Simulation summary

Task: estimate the GGA-PBEsol result for rhombohedral Ga<sub>3</sub>InP<sub>3</sub>Sb (space group R3m).
Answer: E<sub>form</sub> -0.23 eV per atom

Q: What does HSE give for tetragonal HfMgZn (space group I4mm)?
A: The E<sub>form</sub> is -0.04 eV per atom.

Q: What does r2SCAN+D3(BJ)-ATM give for cubic As<sub>4</sub>BC<sub>4</sub>Li (space group P-43m)?
A: The E<sub>form</sub> is 1.05 eV per atom.

Q: What does r²SCAN give for tetragonal Ag<sub>2</sub>Si<sub>2</sub>Y (space group I4/mmm)?
A: The E<sub>form</sub> is -0.43 eV per atom.

Task: estimate the AM05 result for monoclinic PdPtSi<sub>4</sub>Zr<sub>4</sub> (space group C2/m) (remark: doubtful: it includes the strain energy of another functional's geometry).
Answer: E<sub>form</sub> -1.09 eV per atom

Q: What does SevenNet-l3i5+D3(BJ) (machine-learned potential) give for Sr3BaS4 (space group Pm-3m)?
A: The E<sub>form</sub> is -2.26 eV per atom.

Q: What does GGA-PBEsol give for Sr2Pb3GeSb3As (space group Cm)?
A: The E<sub>form</sub> is -0.42 eV per atom.

Q: What does r2SCAN+D3(BJ)-ATM give for trigonal B<sub>2</sub>BrClO<sub>6</sub>Sr<sub>4</sub> (space group P3m1)?
A: The E<sub>form</sub> is -3.07 eV per atom.

Q: What does r²SCAN give for trigonal AlIO<sub>6</sub>Ra (space group P312)?
A: The E<sub>form</sub> is -1.94 eV per atom.

Q: What does r2SCAN+D3(BJ) give for orthorhombic CaLaSi<sub>2</sub> (space group Cmcm)?
A: The E<sub>form</sub> is -0.72 eV per atom.

Q: What does HSE give for orthorhombic MgPbS<sub>3</sub>Sn (space group Imm2)?
A: The E<sub>form</sub> is -0.75 eV per atom.

Q: What does GGA-PBEsol give for MgSnO3 (space group R32)?
A: The E<sub>form</sub> is -2.19 eV per atom.